Compound  Symmetry  Theory  Formation energy [eV per atom]
Hf₆TiN₈  P1̄, No. 2  r²SCAN  -1.9
Sn₂RuTe₂  P2₁, No. 4  r²SCAN+rVV10  -0.2
Ni₃Ga₃Al  I4₁/acd, No. 142  r²SCAN  -0.5
CuPd₇S₈  P2/m, No. 10  r²SCAN  -0.4